| formula | space group | system | functional | remark | result |
|---|---|---|---|---|---|
| CsInS2 | I-4m2 | - | r2SCAN | without LO-TO splitting | highest optical phonon frequency at Γ 287 cm⁻¹ |
| Ba2Sc2O5 | C2/m | in the Ba2In2O5 lattice | r2SCAN | - | mean NN distance 2.148 Å; average distance from the Sc site to its 5 nearest neighbors 2.103 Å |
| InZnF3 | Pm-3m | - | r2SCAN | - | effective mass of electrons 0.47 m₀ |
| rock-salt magnesium selenide | - | uniaxial [111] strain of -3%, laterally clamped | PET-OMat-S (machine-learned potential) | without LO-TO splitting | highest optical phonon frequency at Γ 193 cm⁻¹ |